Computed values

* cubic ZrO2 (Fm-3m): HSE06 zone-centre transverse optical phonon frequency 254 cm-1 [expt.: zone-centre TO phonon = 354 cm⁻¹ (fluorite)]